compound  space group  case  theory  result
Zn4CdIn3Ga4  I4mm  -  vdW-DF3-opt2  cell volume per atom 19.6 Å3/atom
AsSe2  -  neutral V_{As} defect in a sheet, 30-atom simulation cell  r²SCAN  electron work function 5.38 eV
GaAlBAs3(100) surface  Imm2, No. 44  film 9.4 angstroms in thickness  r²SCAN  surface energy per unit area 0.76 J m-2
Mg3S2Se  Immm, No. 71  -  r²SCAN+D4  calculated min. direct gap 2.940 eV